optB88-vdW run on VW2NbS8 (Pmm2) (remark: doubtful: the average over energy may be far from the value at the Fermi level itself, and can even change the other way) finished: density of states within about 0.4 eV of the Fermi energy = 0.450 states/eV per atom
PBE+D3(BJ) run on RuBr3 (P63/mcm), neutral H interstitial, 24-atom cell (remark: doubtful) finished: density of states within about 0.4 eV of the Fermi energy = 0.447 states/eV per atom
PBE run on PtSTe (Cm, No. 8), arsenic incorporated on the tellurium sublattice (As_Te) (site 2 of 3), 1 in 12 finished: density of states within about 0.4 eV of the Fermi energy = 0.259 states/eV per atom
PBE run on HfWN2 (P-6m2, No. 187), neutral carbon interstitial (C_i), 36-atom cell finished: density of states within about 0.4 eV of the Fermi energy = 0.218 states/eV per atom